First-principles data

Ga₂PAs (No. 26) / HSE / modulus of rigidity (Hill average) 51.74 GPa / E_VRH 126.5 GPa / isotropic Poisson ratio (VRH) 0.223 / calculated Vickers hardness (empirical relation) 7.813 GPa / longitudinal sound speed in the polycrystalline material 5.545 km/s / transverse sound velocity v_t of the polycrystalline aggregate 3.313 km/s
TlAgNa₂F₆ (No. 146), Pb replacing Tl, site fraction 1/4 / GGA-PBEsol / substitution energy E_sub -0.9 eV